| formula | space group | case | experiment | theory | remark | result |
|---|---|---|---|---|---|---|
| ordered AlAs₀.₅Sb₀.₅ | P4̄m2, tetragonal | - | - | r2SCAN | - | calculated largest energy gap near the Fermi level 1.053 eV; calculated HOMO-LUMO energy gap ΔEHL 1.053 eV |
| GeC₃Si₆ | Cm, monoclinic | - | - | PBE | - | ΔHf 0.3 eV atom⁻¹ |
| Ni₂MgSn | Fm3̄m, cubic | - | - | PBE+rVV10L | doubtful: it includes the strain energy of another functional's geometry | ΔHf -0.3 eV atom⁻¹ |
| TiSnO₄(100) surface | I4̄m2, tetragonal | film thickness 7.8 Å | - | PBE | - | CBM depth below vacuum 4.5 eV |
| B₆C₃Se₂S | - | 2D sheet | - | PBE0@PBE | doubtful | ionization potential (IP) 5.4 eV |
| Sb2TeSe2 | - | sheet | - | PBE+D3 | - | ΔHf -0.1 eV atom⁻¹ |
| TiRh | P6̄m2, hexagonal | - | TiRh (phase not stated): formation enthalpy = -143 kJ/mol, or -0.741 eV/atom (calorimetry at 1400 K, high-temperature mixing calorimetry) | PBEsol | - | ΔHf -0.5 eV atom⁻¹ |
| SnGe2N4 | P21/m | - | - | PET-MAD-S 1.6+D3(BJ) (machine-learned potential) | - | bulk elastic modulus 164 GPa |
| CuAu-ordered In₀.₅Al₀.₅As | - | neutral vacant arsenic site, 32-atom simulation cell, with respect to the elemental phases | - | SCAN | doubtful: it includes the strain energy of another functional's geometry | E_f 3.5 eV |
| Au₄PbSiP₂Sb₂ | Amm2, orthorhombic | - | - | PBEsol | - | calculated band gap 0.0 eV |
| ZrSiO₄(110) surface | I4₁/amd, tetragonal | film thickness 7.0 Å | bulk ZrSiO4 (body-centred tetragonal, I41/amd): band gap = 6.5 eV (approximate experimental value) | HSE06@PBE | - | calculated band gap 6.3 eV |
| PbBr₂ | P6₃mc, hexagonal | 2D sheet, 2-layer | - | r2SCAN | - | ionization potential (IP) 7.2 eV |
| ordered Ga₀.₂₅Al₀.₇₅P₀.₂₅Sb₀.₅As₀.₂₅ | Pm, monoclinic | - | - | PBEsol | - | bulk elastic modulus 64 GPa |
| AlBN₂(112̄0) surface | R3m, rhombohedral | film thickness 5.7 Å | - | PBEsol | - | CBM depth below vacuum 2.7 eV |
| AlAs(110) surface | - | film thickness 6.1 Å | AlAs (F-43m): ionisation energy = 6 eV | HSE06 | - | ionization potential (IP) 5.8 eV |
| Hg2Zn2Se2TeS | R3m | (11-20) surface, 6.4 Å film | - | LDA | doubtful: it includes the strain energy of another functional's geometry | E_surf 0.3 J/m² |